First-principles data

ScRu2Si2 (I4/mmm) was studied in DFT (r2SCAN), where its unscreened Drude plasma frequency ħω_p equals 4.55 eV, its minimum unscreened plasma energy over polarizations equals 4.22 eV, its lowest-energy plasmon equals 18.24 eV, its percentage of solar radiation absorbed by an opaque slab equals 48 %, its luminous transmittance T<sub>lum</sub> for a 10 nm thin film equals 29 % and its spectral width of the hyperbolic regime equals 0.00 eV. YRhP (P-6m2) was studied in DFT (r2SCAN), where its unscreened Drude plasma frequency ħω_p equals 5.05 eV, its minimum unscreened plasma energy over polarizations equals 2.60 eV, its lowest-energy plasmon equals 3.08 eV, its onset of interband transitions equals 0.48 eV, its width Δ(ħω) of the transparency band above the plasmon equals 0.00 eV and its localized surface plasmon resonance quality factor −ε<sub>1</sub>/ε<sub>2</sub> at 633 nm equals 0.42. Sc<sub>3</sub>ZrPt<sub>4</sub> (#139) was studied in DFT (r2SCAN), where its unscreened Drude plasma frequency ħω_p equals 6.34 eV, its minimum unscreened plasma energy over polarizations equals 6.08 eV, its lowest-energy plasmon equals 2.58 eV, its width Δ(ħω) of the transparency band above the plasmon equals 0.00 eV, its localized surface plasmon resonance quality factor −ε<sub>1</sub>/ε<sub>2</sub> at 633 nm equals 0.77 and its percentage of solar radiation absorbed by an opaque slab equals 36 %. Within DFT (r2SCAN), Mg2Ni21P6 (Fm-3m) is found to have an unscreened Drude plasma frequency ħω_p of 2.21 eV, a lowest-energy plasmon of 20.56 eV, a localized surface plasmon resonance quality factor −ε<sub>1</sub>/ε<sub>2</sub> at 633 nm of 0.33, a percentage of solar radiation absorbed by an opaque slab of 43 %, a luminous transmittance T<sub>lum</sub> for a 10 nm thin film of 31 % and an average imaginary part of the interband relative permittivity (800–2500 nm) of 45. Y2Pd2Si3 (Cmcm) was studied in DFT (r2SCAN), where its unscreened Drude plasma frequency ħω_p equals 2.68 eV, its minimum unscreened plasma energy over polarizations equals 2.10 eV, its lowest-energy plasmon equals 16.03 eV, its percentage of solar radiation absorbed by an opaque slab equals 49 %, its luminous transmittance T<sub>lum</sub> for a 10 nm thin film equals 26 % and its spectral width of the hyperbolic regime equals 0.00 eV. Y<sub>3</sub>Ru<sub>2</sub>Sn<sub>7</sub> (#65) was studied in DFT (r2SCAN), where its unscreened Drude plasma frequency ħω_p equals 3.34 eV, its minimum unscreened plasma energy over polarizations equals 2.26 eV, its lowest-energy plasmon equals 14.39 eV, its percentage of solar radiation absorbed by an opaque slab equals 44 %, its luminous transmittance T<sub>lum</sub> for a 10 nm thin film equals 24 % and its spectral width of the hyperbolic regime equals 0.00 eV. Within DFT (r2SCAN), Ho<sub>2</sub>Ni<sub>2</sub>Pb (#65) is found to have an unscreened Drude plasma frequency ħω_p of 4.70 eV, a minimum unscreened plasma energy over polarizations of 2.68 eV, a lowest-energy plasmon of 13.85 eV, a localized surface plasmon resonance quality factor −ε<sub>1</sub>/ε<sub>2</sub> at 633 nm of 0.10, a percentage of solar radiation absorbed by an opaque slab of 41 % and a luminous transmittance T<sub>lum</sub> for a 10 nm thin film of 29 %. Within DFT (r2SCAN), Pd2GeSb (Pmc21) is found to have an unscreened Drude plasma frequency ħω_p of 5.72 eV, a minimum unscreened plasma energy over polarizations of 4.79 eV, a lowest-energy plasmon of 16.08 eV, a localized surface plasmon resonance quality factor −ε<sub>1</sub>/ε<sub>2</sub> at 633 nm of 0.30, a percentage of solar radiation absorbed by an opaque slab of 36 % and a luminous transmittance T<sub>lum</sub> for a 10 nm thin film of 26 %. Hf<sub>6</sub>ZnSn<sub>2</sub> (#189) was studied in DFT (r2SCAN), where its unscreened Drude plasma frequency ħω_p equals 3.15 eV, its minimum unscreened plasma energy over polarizations equals 1.91 eV, its lowest-energy plasmon equals 16.25 eV, its percentage of solar radiation absorbed by an opaque slab equals 47 %, its luminous transmittance T<sub>lum</sub> for a 10 nm thin film equals 23 % and its spectral width of the hyperbolic regime equals 0.00 eV. Within DFT (r2SCAN), ZrInGa2 (P4/mmm) is found to have an unscreened Drude plasma frequency ħω_p of 6.76 eV, a minimum unscreened plasma energy over polarizations of 6.51 eV, a lowest-energy plasmon of 14.22 eV, a localized surface plasmon resonance quality factor −ε<sub>1</sub>/ε<sub>2</sub> at 633 nm of 0.27, a percentage of solar radiation absorbed by an opaque slab of 33 % and a luminous transmittance T<sub>lum</sub> for a 10 nm thin film of 20 %. La2Co3 (Cmce) was studied in DFT (r2SCAN), where its unscreened Drude plasma frequency ħω_p equals 2.22 eV, its minimum unscreened plasma energy over polarizations equals 1.29 eV, its lowest-energy plasmon equals 9.96 eV, its percentage of solar radiation absorbed by an opaque slab equals 42 %, its luminous transmittance T<sub>lum</sub> for a 10 nm thin film equals 17 % and its spectral width of the hyperbolic regime equals 0.00 eV. Within DFT (r2SCAN), HfNb<sub>4</sub>In (#65) is found to have an unscreened Drude plasma frequency ħω_p of 3.73 eV, a minimum unscreened plasma energy over polarizations of 3.49 eV, a lowest-energy plasmon of 18.93 eV, a localized surface plasmon resonance quality factor −ε<sub>1</sub>/ε<sub>2</sub> at 633 nm of 0.18, a percentage of solar radiation absorbed by an opaque slab of 38 % and a luminous transmittance T<sub>lum</sub> for a 10 nm thin film of 21 %.